First-principles data

Within MACE-MPA-0 (machine-learned potential), Ti5Cu6Al (Immm) is found to have a shear modulus (Hill average) of 26.94 GPa, a Young's modulus (Hill average) of 75.11 GPa, a Poisson's ratio (Hill average) of 0.394, a longitudinal speed of sound in a polycrystal of 4.953 km/s, a transverse speed of sound in a polycrystal of 2.071 km/s and an elastic Debye temperature of 287.6 K.